CuGeAsS [R3m], Si substituting for Ge, 1 in 13 / DFT (r2SCAN) / unit cell dimension a: 3.838 Å / c-axis lattice parameter: 18.79 Å / average distance from the dopant site to its 4 nearest neighbors: 2.330 Å / ΔV/V (per-atom volumes): -0.386 %
CuBi [Pmma, #51], 2D sheet, thickness of 2 layers / r2SCAN+D3(BJ) (remark: doubtful) / electronic DOS in a window of about ±0.2 eV centered on the Fermi energy: 0.251 states/eV per atom
MgTi₄SnC₂ [P6̄m2, #187], substitutional Pb impurity at the Sn site (PbSn), 1-in-4 replacement / LAK / electronic DOS in a window of about ±0.4 eV centered on the Fermi energy: 0.487 states/eV per atom
Mo₃VS₅Se₃ [P3m1, #156], neutral Se-site vacancy (v_Se) (site 2 of 3), 36 atoms per supercell, pure elements as reference / r2SCAN+D3(BJ) / E_form: 2.86 eV
Ba₂Pd₄As₃Bi [C222, #21], substitutional Ag impurity at the Pd site (AgPd) (site 2 of 3), 1-in-12 replacement / PET-OMAD-S (machine-learned potential) / ΔE_sub: 0.63 eV
NiBi₂O₆ [Pnnm, #58], neutral Ni self-interstitial (Niᵢ), 36-atom supercell / DFT (LDA) / electronic DOS in a window of about ±0.4 eV centered on the Fermi energy: 0.371 states/eV per atom / near-E_F spin polarization: -7.83 % / net magnetic moment of the simulation cell (spin only): 1.82 μ_B / largest single-site spin moment (m_max): 1.261 μ_B
Mg₃Cd₅Si₄ [P4̄3m, #215] / DFT (PBEsol) / bulk modulus: 65 GPa
Nb₄AlC₂ [Cmcm, #63], substitutional Sn impurity at the Al site (SnAl), 1-in-4 replacement / DFT (PBEsol) (remark: doubtful: it relaxed to a cell whose proportions differ from the given one's by over 8%) / ΔE_sub: 0.72 eV
Li₃Ca₃Zn₅Sn [Imm2, #44] / DFT (PBEsol) / ρ: 3.997 g/cc / mean nearest-neighbour distance: 2.792 Å / unit cell dimension a: 4.761 Å / unit cell dimension b: 14.58 Å / c-axis lattice parameter: 7.022 Å / avg. distance from Ca to its 14 NNs: 3.206 Å
BaPt₂Ga₂ [P4/nmm, #129], (100) facet, thickness t = 4.4 Å / HISS (remark: doubtful) / electronic DOS in a window of about ±0.2 eV centered on the Fermi energy: 0.331 states/eV per atom
Mg₇ZnO₈ [P4/mmm, #123], neutral O-site vacancy (VO) (site 1 of 4), 32-atom supercell / DFT (r2SCAN) / mean radial shift ⟨Δr⟩ of the defect's first neighbours (negative if inward): -0.032 Å / maximum change in position of a host atom: 0.472 Å
InGa₃N₂As₂ [Cm, #8], (010) facet, thickness t = 5.4 Å / HSE03 / conduction band minimum below the vacuum level: 4.38 eV
tetragonal perovskite SrHfO₃ / DSH / computed width of the largest electronic gap close to E_F: 6.755 eV / computed HOMO-LUMO energy gap ΔE_HL: 6.755 eV; vs expt.: SrHfO3 (cubic perovskite, Pm-3m): band gap 6.1 eV
PuIn [P4/mmm, #123], (110) facet, thickness t = 8.8 Å / DFT (LDA) / specific surface energy: 1.21 J/m^2
MgZn₇O₈ [C2/m, #12] / DFT (r2SCAN) / unit cell dimension a: 9.988 Å / unit cell dimension b: 3.014 Å / c-axis lattice parameter: 10.43 Å
BaPbI [R3̄m, #166], 2D sheet, thickness of 2 layers / HSE03 / computed energy gap: 0.00 eV
SrZnGa₃ [Fmm2, #42] / hybrid DFT (HSE06) / computed energy gap: 0.00 eV
LiMnSb [P4/nmm], neutral H interstitial, 24-atom cell / HLE16 / net magnetic moment of the simulation cell (spin only): 1 μ_B / largest single-site spin moment (m_max): 4.428 μ_B
Cu₃N [Pm3̄m, #221], substitutional Mn impurity at the Cu site (MnCu), 1-in-24 replacement / DFT (PBEsol) (remark: doubtful: the moment doesn't fit the electron count, so bands are partly filled on this k-mesh) / net magnetic moment of the simulation cell (spin only): 4.519 μ_B / largest single-site spin moment (m_max): 3.254 μ_B
LiBaGaP₂ [C2/m, #12] / DFT (r2SCAN) / effective mass of electrons: 0.36 m_0
KLaTi₂O₆ [Imm2, #44], neutral La-on-K antisite defect (LaK), 40-atom supercell / hybrid DFT (HSE06) / computed width of the largest electronic gap close to E_F: 3.717 eV / computed HOMO-LUMO energy gap ΔE_HL: 0.000 eV
GaAlNP [Pmn21], neutral Ga-on-P antisite, 32-atom cell, from the pure elements / DFT (r2SCAN) (remark: doubtful: it includes the strain energy of another functional's geometry) / E_form: 2.62 eV
CrCo₅As [P4/mmm, #123], neutral Co-on-Cr antisite defect (CoCr), 28 atoms per supercell, pure elements as reference / MS-PBEl (remark: doubtful: it includes the strain energy of another functional's geometry) / E_form: 0.13 eV
L12 UIr₃, (111) facet, thickness t = 11.6 Å / HSEsol / computed energy gap: 0.00 eV; vs expt.: bulk UIr3 (AuCu3 type, Pm-3m): band gap 0 eV (a metal, no gap)